At the r2SCAN+D3(BJ)-ATM level, Rb2Li2ZnCdSe4 [C222] shows an atomic volume of 25 Å³ per atom.
According to r2SCAN+D4, Zn3SSeTe [Cm] has a computed band-gap energy of 1.7 eV.